Calculated properties

## 4H-silicon carbide, interstitial Pt (Pt_{i}), 4H polytype, charge -1, spin 1/2, about C1 symmetry, nucleus: Si with 4 C at 1.87 to 1.90 Å and 1 Si at 2.54 Å, 2.54 Å from the atom with the most spin
DD-PBE0 on HSE06 geometries results
remark: the isotropic part lacks core polarization
isotropic hyperfine constant a(²⁹Si): -32.7 MHz
axial component b of the ²⁹Si hyperfine tensor (A∥ = a + 2b): -0.67 MHz

## α-quartz silica (P3221, no. 154), Al on the Si site adjacent to Hf on the Si site (Al_{Si}–Hf_{Si}), charge 0, spin 1/2, about C1 symmetry, nucleus: Si with 4 O at 1.60 to 1.62 Å, 5.46 Å from the atom with the most spin
r²SCAN on HSE06 geometries results
remark: HSE06, which gave the structure, may spread the hole too far; the isotropic part lacks core polarization
isotropic hyperfine constant a(²⁹Si): 1.28 MHz
axial component b of the ²⁹Si hyperfine tensor (A∥ = a + 2b): -0.28 MHz

## silicon, Au substitutional adjacent to interstitial Fe (Au_{Si}–Fe_{i}), charge -1, spin 2, about Cs symmetry, nucleus: Si with 3 Si at 2.34 to 2.39 Å, 1 Au at 2.44 Å and 1 Fe at 2.63 Å, 2.63 Å from the atom with the most spin, mean of 2 alike
r²SCAN on HSE06 geometries results
remark: the ground state is unsure; the isotropic part lacks core polarization
isotropic hyperfine constant a(²⁹Si): -19.9 MHz
axial component b of the ²⁹Si hyperfine tensor (A∥ = a + 2b): -4.67 MHz

## zinc blende Si0.5Ge0.5, Co on the Si site (Co_{Si}), an ordered alloy, charge 0, spin 1/2, about C3v symmetry, nucleus: Si with 4 Ge at 2.39 to 2.40 Å, 3.92 Å from the atom with the most spin, mean of 3 alike
r²SCAN on HSE06 geometries results
remark: may be spin-contaminated; the isotropic part lacks core polarization
isotropic hyperfine constant a(²⁹Si): -5.47 MHz
axial component b of the ²⁹Si hyperfine tensor (A∥ = a + 2b): 0.28 MHz